| formula | space group | case | theory | volume [Å³/atom] |
|---|---|---|---|---|
| AuIn3As2Te2 | P-4m2 | pressure: 6 GPa | DFT (PBEsol) | 27.7 |
| Hg3Ga3Te2SeI3 | P31m | - | rVV10 | 33.2 |
| CaNi4O8 | R-3m | - | SevenNet-l3i5 (machine-learned potential) | 12.2 |
| ordered AlP0.5Sb0.5 | P3m1 | - | DFT (PBEsol) | 24.6 |